| Formula | Symmetry | Case | Method | Result | expt. |
|---|---|---|---|---|---|
| MnHfO3 | No. 148 | - | r2SCAN+U | calculated band gap 3.9 eV | - |
| BaCu4Se2S | No. 63 | - | hybrid DFT (HSE06) | calculated band gap 0.8 eV | - |
| Sc2S3 | No. 71 | ISPIN = 1 | DFT (r2SCAN) | crystallographic density Dx 2.86 g/cm³; E_coh 5.57 eV atom⁻¹ | Sc2S3 (Fddd): cohesive energy 5.71 eV per atom (heats of formation); Sc2S3 (Sc2S3 type, orthorhombic, Fddd): density 2.89 g/cm³ (298 K) |
| YGaSe2 | No. 166 | - | G₀W₀@r2SCAN (with r2SCAN's spin-orbit coupling added) | calculated direct QP gap (G₀W₀+SOC) 2.74 eV; calculated ΔEg (direct minus fundamental, SOC-corrected G0W0) 0.97 eV | - |
| (105)-oriented ThCr2Si2-type SmCo2Si2 surface | - | ISPIN = 1 | DFT (r2SCAN) | surface energy σ 1.9 J/m² | - |
| CaMg2Te3 | P63/mmc | - | HSE06 with spin-orbit coupling where it matters, averaged at 300 K, over all directions | HSE06 mean hole effective mass mh* 0.67 m₀ | - |
| Sr3Y2Ge3O12 | Ia-3d | - | hybrid DFT (HSE06) | E_form -2.8 eV atom⁻¹ | - |
| ordered Cs0.5Li0.5CaTcO5 | No. 129 | - | hybrid DFT (HSE06) | calculated min. direct gap 2.22 eV | - |
| K2Ca7 | Cmcm | - | hybrid DFT (HSE06) | calculated band gap 0.0 eV | - |
| Pr2NiO4 | No. 64 | - | r2SCAN+U | bulk modulus 149 GPa | - |
| CdSiAs2 | No. 29 | - | DFT (r2SCAN) | volume per atom 24 Å^3/atom | - |
| Sc2OsSi | No. 216 | - | r2SCAN+rVV10 | G-modulus 31 GPa; elastic modulus 87 GPa | - |
| monoclinic TlS | No. 15 | - | r2SCAN+rVV10 | crystallographic density Dx 7.21 g/cm³; ΔE vs. competing phases 11 meV per atom; E_coh 3.03 eV atom⁻¹ | TlS (tetragonal, I4/mcm): density 7.62 g/cm³ |
| Ba3MgZn2O6 | No. 151 | - | DFT (r2SCAN) | volume per atom 17 Å^3/atom | - |
| Ta14W6AsS39 | No. 6 | - | r2SCAN+rVV10 | crystallographic density Dx 7.19 g/cm³; ΔE vs. competing phases 30 meV per atom; E_coh 5.92 eV atom⁻¹; density of states at the Fermi energy 0.27 per eV per atom | - |
| C-type AlP3O9 | No. 9 | - | DFT (r2SCAN) | magnetic moment 0.0 μ_B/atom | - |
| CsNa2CuAg2Sb2 | C2/m | - | r2SCAN+rVV10 | crystallographic density Dx 5.09 g/cm³; ΔE vs. competing phases 40 meV per atom; E_coh 2.71 eV atom⁻¹ | - |
| AlSiP | No. 160 | - | DFT (r2SCAN) | E_form -0.4 eV atom⁻¹ | - |
| (0001)-oriented NiReSbO7 surface | No. 147 | - | r2SCAN+U+rVV10 | E_vac − E_VBM (semilocal DFT) 9.27 eV; electron affinity (semilocal DFT) 5.80 eV | - |
| CuGa3As2Te2 | No. 115 | - | r2SCAN+rVV10 | G-modulus 36 GPa; elastic modulus 91 GPa | - |
| Li3Zn2SbO6 | No. 12 | - | r2SCAN+rVV10 | volume per atom 10 Å^3/atom | - |
| Co10GeB3 | Fm-3m | (110) surface | DFT (r2SCAN) | surface energy σ 2.4 J/m² | - |
| In2(TeO3)3 | No. 176 | - | r2SCAN, harmonic | minimum optical phonon frequency at q = 0 (r2SCAN, imaginary given as negative) 64 cm-1; frequency of the top phonon branch at Γ at the r2SCAN level, ignoring LO-TO splitting 860 cm-1; min. cell-doubling phonon freq. (r2SCAN, imaginary as negative) 27 cm-1; softest unstable phonon frequency calculated with the r2SCAN functional (negative, or 0 if there is none) 0 cm-1; max. phonon freq. (r2SCAN) 862 cm-1; average phonon frequency ⟨ω⟩ calculated with r2SCAN 335 cm-1 | - |
| Sr2BiAlS5 | Pnma | (011) surface | r2SCAN+rVV10 | surface energy σ 0.4 J/m² | - |